formula; system; functional; remark; result
nitrogen dangling bond with three Ga neighbours plus an added F atom, near the interface of an Al2SiO5 on GaN(0001) stack; depth 1.2 Å in the GaN, N-polar (000-1) face against Al2SiO5, interface 2; HISS; "one site in one model; the site was built around H, so may be tight; a lower structure may be missing; the passivant doesn't stay bonded at the defect; the defect moves or rebonds away from this site; its depth differs with its charge; not checked against measurements"; "passivation energy ΔE_pass w.r.t. molecular F2 at E_F − E_VBM = E_g/2 in GaN (< 0 if exothermic) -3.22 eV; HF-based passivation reaction energy with 1/2 H2 by-product (negative if exothermic), Fermi energy at mid-gap of GaN -0.18 eV"
Ge dangling bond (backed by three Ge) with added F near the interface of GeO2 on Ge(001) (model 2); 2.3 angstroms inside the germanium from interface 1; HSE06; "one site in one model; the site was built around H, so may be tight; a lower structure may be missing; not checked against measurements"; "passivation energy E_pass vs. molecular F2 (E_F = E_v + E_g/2 of Ge, exothermic if negative) -3.53 eV; HF passivation energy E_pass with 1/2 H2 evolved (E_F = E_v + E_g/2 of Ge, exothermic if negative) -0.63 eV"
Ge dangling bond (backed by two Ge and one Si) with added F near the interface of SiO2 on relaxed Si0.25Ge0.75(001); in the Si0.25Ge0.75, 0.5 Å away from interface 2; r2SCAN; "one site in one model; the site was built around H, so may be tight; a lower structure may be missing; not checked against measurements"; "passivation energy ΔE_pass w.r.t. molecular F2 at E_F − E_VBM = E_g/2 in Si0.25Ge0.75 (< 0 if exothermic) -3.67 eV; HF-based passivation reaction energy with 1/2 H2 by-product (negative if exothermic), Fermi energy at mid-gap of Si0.25Ge0.75 -0.86 eV"
V_O–F pair near the amorphous Al2O3/1L MoS2 heterointerface; 1.5 Å from interface 1 on the amorphous Al2O3 side; HISS; "one site in one model; includes a wider rearrangement of the stack; a lower structure may be missing; not checked against measurements"; "energy of the passivation reaction with F2 molecules as the atom reservoir, Fermi level at the mid-gap of monolayer MoS2, exothermic < 0 -4.29 eV; passivation reaction energy (negative if exothermic) from HF, releasing 1/2 H2 (Fermi level at mid-gap of monolayer MoS2) -1.25 eV"
O vacancy with added 2 F near the interface of SiO2 on Si0.75Ge0.25(110) strained to Si; 0.3 Å from interface 1 on the amorphous SiO2 side; HISS; "one site in one model; not checked against measurements"; "passivation energy ΔE_pass w.r.t. molecular F2 at E_F − E_VBM = E_g/2 in Si0.75Ge0.25 (< 0 if exothermic) -8.60 eV; passivation reaction energy (negative if exothermic) from 2 HF, releasing H2 (Fermi level at mid-gap of Si0.75Ge0.25) -2.51 eV"